Q: What does r2SCAN+U give for hexagonal MnAs2O6 [#193]?
A: The shear modulus is 53 GPa and the Young's modulus is 142 GPa.

Q: What does r²SCAN give for half-Heusler TaIrSn?
A: The electronic permittivity by r2SCAN is 16.67.

Task: estimate the r²SCAN result for triclinic Cs2W2O7 [#2].
Answer: volume 22 Å³ per atom

Task: estimate the an optimally tuned hybrid (PBE-based, with a spin-orbit correction) result for rhombohedral CaMgTe2 [#166].
Answer: calculated excess of the least direct gap over the band gap, by the optimally tuned hybrid 0.90 eV

Task: estimate the r²SCAN result for the (101) surface of Pb15CrS32 [I4] (remark: perhaps lowered by a distortion).
Answer: surface energy 0.3 J/m²

Q: What does r²SCAN give for trigonal NiTi4Te8 [#156]?
A: The shear modulus is 26 GPa and the Young's modulus is 64 GPa.

Task: estimate the r2SCAN+rVV10 result for trigonal Cd3Sn2TeI4Br4 [#164].
Answer: bulk modulus 21 GPa

Task: estimate the r²SCAN result for a (100)-oriented surface of orthorhombic FeCo2BeSi2 [#65].
Answer: surface energy 2.0 J/m²

Q: What does PBEsol give for hexagonal CaRh2Zn3 [#191]?
A: The shear modulus is 47 GPa and the Young's modulus is 124 GPa.

Q: What does r2SCAN+rVV10 give for orthorhombic CsPt2Sb [#59]?
A: The volume is 29 Å³ per atom.

Q: What does r²SCAN give for KFe12Sb6 [P-31m]?
A: The largest atomic moment is 2.72 μB, the magnetisation is 1.06 T, the size of the spin polarisation at Fermi level is 31 % and the lead of parallel spins over the best other order is 19.1 meV per magnetic atom.

Task: estimate the r²SCAN result for tetragonal FePd5Pt4Cu2 [#123].
Answer: bulk modulus 205 GPa